DFT results

Crystal  Space group  Functional  Result
MoRu3  P63/mmc, #194  r2SCAN  relative width of the superconducting gap distribution on the Fermi surface in r2SCAN, with any spin-orbit coupling correction 44 %; London magnetic penetration depth of the defect-free crystal (r2SCAN plus any SOC correction) 43 nm; coherence length ξ of the defect-free superconductor from r2SCAN, with any correction for spin-orbit interaction 42 nm; electron–phonon coupling constant times mean square phonon energy (r2SCAN, including any spin–orbit correction) 349 meV²; r2SCAN logarithmically averaged phonon energy ħω_log, with the spin-orbit coupling correction if any 20.3 meV; pair-breaking current density in the absence of defects 130 MA/cm²
NaCl-type scandium monoselenide  -  r2SCAN  relative width of the superconducting gap distribution on the Fermi surface in r2SCAN, with any spin-orbit coupling correction 62 %; clean-limit London penetration depth 51 nm; coherence length ξ of the defect-free superconductor from r2SCAN, with any correction for spin-orbit interaction 31 nm; r2SCAN logarithmically averaged phonon energy ħω_log, with the spin-orbit coupling correction if any 8.0 meV
LaPd5  P6/mmm, #191  r2SCAN  relative width of the superconducting gap distribution on the Fermi surface in r2SCAN, with any spin-orbit coupling correction 77 %; London magnetic penetration depth of the defect-free crystal (r2SCAN plus any SOC correction) 64 nm; coherence length ξ of the defect-free superconductor from r2SCAN, with any correction for spin-orbit interaction 109 nm; λ_ep⟨(ħω)²⟩ 79.6 meV²; r2SCAN logarithmically averaged phonon energy ħω_log, with the spin-orbit coupling correction if any 8.1 meV
Zr8N5  R-3m, #166  r2SCAN  relative width of the superconducting gap distribution on the Fermi surface in r2SCAN, with any spin-orbit coupling correction 36 %; London magnetic penetration depth of the defect-free crystal (r2SCAN plus any SOC correction) 71 nm; coherence length ξ of the defect-free superconductor from r2SCAN, with any correction for spin-orbit interaction 57 nm; electron–phonon coupling constant times mean square phonon energy (r2SCAN, including any spin–orbit correction) 741 meV²; r2SCAN logarithmically averaged phonon energy ħω_log, with the spin-orbit coupling correction if any 25.2 meV
Zr4In5  I4/mmm, #139  r2SCAN  relative width of the superconducting gap distribution on the Fermi surface in r2SCAN, with any spin-orbit coupling correction 98 %; clean-limit London penetration depth 86 nm; coherence length ξ of the defect-free superconductor from r2SCAN, with any correction for spin-orbit interaction 35 nm; electron–phonon coupling constant times mean square phonon energy (r2SCAN, including any spin–orbit correction) 143 meV²; r2SCAN logarithmically averaged phonon energy ħω_log, with the spin-orbit coupling correction if any 8.9 meV
Ti2VC3  Immm, #71  r2SCAN  relative width of the superconducting gap distribution on the Fermi surface in r2SCAN, with any spin-orbit coupling correction 58 %; London magnetic penetration depth of the defect-free crystal (r2SCAN plus any SOC correction) 52 nm; coherence length ξ of the defect-free superconductor from r2SCAN, with any correction for spin-orbit interaction 108 nm; electron–phonon coupling constant times mean square phonon energy (r2SCAN, including any spin–orbit correction) 1238 meV²; r2SCAN logarithmically averaged phonon energy ħω_log, with the spin-orbit coupling correction if any 36.9 meV
NbMoC  Fdd2, #43  r2SCAN  relative width of the superconducting gap distribution on the Fermi surface in r2SCAN, with any spin-orbit coupling correction 42 %; London magnetic penetration depth of the defect-free crystal (r2SCAN plus any SOC correction) 58 nm; coherence length ξ of the defect-free superconductor from r2SCAN, with any correction for spin-orbit interaction 302 nm; electron–phonon coupling constant times mean square phonon energy (r2SCAN, including any spin–orbit correction) 551 meV²; r2SCAN logarithmically averaged phonon energy ħω_log, with the spin-orbit coupling correction if any 24.3 meV
Y2N  R-3m  r2SCAN  relative width of the superconducting gap distribution on the Fermi surface in r2SCAN, with any spin-orbit coupling correction 56 %; London magnetic penetration depth of the defect-free crystal (r2SCAN plus any SOC correction) 70 nm; coherence length ξ of the defect-free superconductor from r2SCAN, with any correction for spin-orbit interaction 285 nm; electron–phonon coupling constant times mean square phonon energy (r2SCAN, including any spin–orbit correction) 373 meV²; r2SCAN logarithmically averaged phonon energy ħω_log, with the spin-orbit coupling correction if any 22.6 meV
BaPdGe2  Cmcm, #63  r2SCAN  relative width of the superconducting gap distribution on the Fermi surface in r2SCAN, with any spin-orbit coupling correction 35 %; London magnetic penetration depth of the defect-free crystal (r2SCAN plus any SOC correction) 60 nm; coherence length ξ of the defect-free superconductor from r2SCAN, with any correction for spin-orbit interaction 102 nm; electron–phonon coupling constant times mean square phonon energy (r2SCAN, including any spin–orbit correction) 122 meV²; r2SCAN logarithmically averaged phonon energy ħω_log, with the spin-orbit coupling correction if any 10.6 meV
Ti4CN3  Pm-3m  r2SCAN  relative width of the superconducting gap distribution on the Fermi surface in r2SCAN, with any spin-orbit coupling correction 51 %; London magnetic penetration depth of the defect-free crystal (r2SCAN plus any SOC correction) 38 nm; coherence length ξ of the defect-free superconductor from r2SCAN, with any correction for spin-orbit interaction 105 nm; electron–phonon coupling constant times mean square phonon energy (r2SCAN, including any spin–orbit correction) 1178 meV²; logarithmic average phonon frequency ω_log 36.1 meV
Zr2CN  R-3m, #166  r2SCAN  relative width of the superconducting gap distribution on the Fermi surface in r2SCAN, with any spin-orbit coupling correction 31 %; London magnetic penetration depth of the defect-free crystal (r2SCAN plus any SOC correction) 37 nm; coherence length ξ of the defect-free superconductor from r2SCAN, with any correction for spin-orbit interaction 354 nm; electron–phonon coupling constant times mean square phonon energy (r2SCAN, including any spin–orbit correction) 1074 meV²; r2SCAN logarithmically averaged phonon energy ħω_log, with the spin-orbit coupling correction if any 38.2 meV; pair-breaking current density in the absence of defects 21.1 MA/cm²
Sc2TcSi2  P4/mbm, #127  r2SCAN  relative width of the superconducting gap distribution on the Fermi surface in r2SCAN, with any spin-orbit coupling correction 72 %; London magnetic penetration depth of the defect-free crystal (r2SCAN plus any SOC correction) 72 nm; coherence length ξ of the defect-free superconductor from r2SCAN, with any correction for spin-orbit interaction 349 nm; electron–phonon coupling constant times mean square phonon energy (r2SCAN, including any spin–orbit correction) 278 meV²; logarithmic average phonon frequency ω_log 18.8 meV